According to HSE06, O vacancy with added F near the amorphous SiO2/amorphous InGaZnO4 interface (a-InGaZnO4 side of interface 2, d = 1.2 Å) (remark: one site in one model; not checked against measurements) has an Eb(F) referenced to F interstitial 5.1 Å inside a-InGaZnO4, bound > 0, EF = EC of a-InGaZnO4 of 1.48 eV.